Simulation summary

We ran transition-state theory on r2SCAN+rVV10 (no better than guessing on published processes) on the initial uptake of MoCl5 with no inhibitor on clean Cu(111) compared with amorphous SiO<sub>2</sub> with an OH density of 4.1 nm⁻² (precursor partial pressure 10 Pa) (remark: this method missed its lab check on sticking probabilities; first steps on ideal surfaces, not a film's selectivity; one patch of a glass that a learned potential made; the slab has a lower form; this approach missed its lab check on selectivity; uptake on Cu(111) may be too high; uptake on SiO2 may be too low) and found that its lg of the substrate-to-substrate uptake rate ratio, Cu(111) divided by SiO<sub>2</sub>, T = 250 °C is 1.0, its lg of the substrate-to-substrate uptake rate ratio, Cu(111) divided by SiO<sub>2</sub>, T = 400 °C is 1.8 and its lg of the substrate-to-substrate uptake rate ratio, Cu(111) divided by SiO<sub>2</sub>, T = 550 °C is 2.2.